At the ωB97M(2) with measured sublimation enthalpies and rev-vdW-DF2's formation energy of the solid level, the reaction Ni(dmap)2(g) + 2 SiH4(g) → NiSi2(s) + 2 CH3N(CH3)CH2C(CH3)O(g) + 5 H2(g) (dmap: 1-dimethylamino-2-propoxide) (remark: the same calculation in ωB97M-V missed its lab check) shows a reaction enthalpy at 298 K of 0.22 eV. At the HSE06-D3(BJ)//r2SCAN+rVV10 level, the reaction Ru(tmm)(CO)3 → Ru(tmm)(CO)2* + CO (Ru(tmm)(CO)3 = tricarbonyl(trimethylenemethane)ruthenium) on amorphous Si3N4 with 4.3 NH2 and 4.3 NH per nm² (1.16 nm² cell) (remark: not checked against measurements; its edge-sharing tetrahedra may be unusually reactive; one patch of a glass that a learned potential made; the slab has a lower form) shows a reaction energy (from the separated reactants to the adsorbed products) of -0.06 eV, a reaction energy (from the separated reactants to the separated products) of 0.17 eV and a desorption energy of the gaseous product of 0.23 eV.